Within HSE, TiV5Co5Ir in Cm, no. 8 (remark: doubtful: it includes the strain energy of another functional's geometry) is found to have an enthalpy of mixing ΔH_mix from the Immm end members Ti6Co5Ir and V6Co5Ir of -7.000 meV per atom.